DFT results

Task: estimate the DFT-r2SCAN result for rhenium incorporated on the tantalum sublattice (Re_Ta) in wolframite InTaO4 (1 in 4) (remark: doubtful).
Answer: substitution energy 5.87 eV

Q: What does PET-OMat-S (machine-learned potential) give for phosphorus incorporated on the selenium sublattice (P_Se) (site 3 of 5) in Cd7ZnSe5Te3 (P3m1) (1 in 15)?
A: The substitution energy is 1.55 eV.

Task: estimate the BEEF-vdW result for Sn substituting for Al in Nb2AlC MAX phase (P63/mmc) (1 in 8) (remark: doubtful: it includes the strain energy of another functional's geometry).
Answer: substitution energy 0.43 eV

Q: What does DFT (LDA) give for iridium incorporated on the zirconium sublattice (Ir_Zr) in cubic BaZrO3 (Pm-3m) (1 in 8) (remark: doubtful: it includes the strain energy of another functional's geometry)?
A: The substitution energy is 8.50 eV.

Q: What does GAM give for silicon incorporated on the arsenic sublattice (Si_As) (next to 1 Al and 3 In) in In2Al3As2Sb3 (Cm) (1 in 6) (remark: doubtful: it includes the strain energy of another functional's geometry)?
A: The substitution energy is 1.39 eV.

Task: estimate the DFT-r2SCAN result for Hg substituting for Al in ScInAl2N4 (C2/m) (1 in 8) (remark: doubtful).
Answer: substitution energy 7.47 eV

Task: estimate the AM05 result for barium incorporated on the rubidium sublattice (Ba_Rb) (site 3 of 3) in Rb3KZn2Ge2 (Pm) (1 in 12) (remark: doubtful: it includes the strain energy of another functional's geometry).
Answer: substitution energy -0.37 eV

Task: estimate the DFT-PBEsol result for indium incorporated on the gold sublattice (In_Au) (site 2 of 5) in TiAu9 (C2/m) (1 in 27).
Answer: substitution energy -0.51 eV

Task: estimate the DFT-PBEsol result for nitrogen incorporated on the oxygen sublattice (N_O) (site 2 of 2) in LuGe2TaO8 (I-4) (1 in 16).
Answer: substitution energy 4.61 eV

Task: estimate the DFT-PBEsol result for nitrogen incorporated on the carbon sublattice (N_C) (site 4 of 4) in Hf5Ta2C7 (C2/m) (1 in 21).
Answer: substitution energy -2.02 eV

Task: estimate the DFT-PBEsol result for Cu substituting for Mn (4-fold site) in Mn5NiS8 (I-4m2) (1 in 10).
Answer: substitution energy 0.01 eV

Task: estimate the DFT-HSE06 result for Be substituting for Ni (14-fold site) in Ni2Ge (P63/mmc) (1 in 24).
Answer: substitution energy -0.14 eV

Task: estimate the PET-MAD-S 1.6 (machine-learned potential) result for silver incorporated on the niobium sublattice (Ag_Nb) (site 3 of 3) in 4H-NbSe2 (1 in 12) (remark: doubtful: it includes the strain energy of another functional's geometry).
Answer: substitution energy 3.94 eV

Task: estimate the DFT (LDA) result for gallium incorporated on the aluminum sublattice (Ga_Al) (site 1 of 3) in Ag5Al3 (R3m) (1 in 12) (remark: doubtful: it includes the strain energy of another functional's geometry).
Answer: substitution energy 0.12 eV

Q: What does DFT-r2SCAN give for germanium incorporated on the silicon sublattice (Ge_Si) (3-fold site) in LaPtSi2 (C2/c) (1 in 16)?
A: The substitution energy is -0.01 eV.

Task: estimate the optPBE-vdW result for antimony incorporated on the silicon sublattice (Sb_Si) (next to 8 Mo and 2 P) in Mo10Si5P (I422) (1 in 15) (remark: doubtful: it includes the strain energy of another functional's geometry).
Answer: substitution energy 3.24 eV

Task: estimate the BEEF-vdW result for potassium incorporated on the vanadium sublattice (K_V) (9-fold site) in beta-V2O5 (1 in 8) (remark: doubtful: it includes the strain energy of another functional's geometry).
Answer: substitution energy 6.81 eV

Q: What does DFT-r2SCAN give for germanium incorporated on the ruthenium sublattice (Ge_Ru) in RuB2 (Pmmn) (1 in 8)?
A: The substitution energy is 4.80 eV.

Q: What does WC give for silver incorporated on the strontium sublattice (Ag_Sr) in SrAl4O7 (C2/c) (1 in 4) (remark: doubtful: it includes the strain energy of another functional's geometry)?
A: The substitution energy is 8.16 eV.

Task: estimate the DFT-r2SCAN result for iron incorporated on the copper sublattice (Fe_Cu) (4-fold site) in SrCu7O12 (Im-3) (1 in 14).
Answer: substitution energy -2.56 eV

Task: estimate the DFT-r2SCAN result for tungsten incorporated on the zirconium sublattice (W_Zr) in Co2ZrSi2 (I4/mmm) (1 in 5).
Answer: substitution energy 3.48 eV

Q: What does vdW-DF-C09 give for antimony incorporated on the phosphorus sublattice (Sb_P) (next to 1 B) in Al2BP2As (P3m1) (1 in 18) (remark: doubtful: it includes the strain energy of another functional's geometry)?
A: The substitution energy is 2.08 eV.

Task: estimate the OFR2 result for Hg substituting for In in Mg5PdIn (P4/mmm) (1 in 4) (remark: doubtful: it includes the strain energy of another functional's geometry).
Answer: substitution energy -0.10 eV

Q: What does DFT-PBEsol give for As substituting for Cd in CdSe (Fm-3m) (1 in 16) (remark: doubtful)?
A: The substitution energy is 0.60 eV.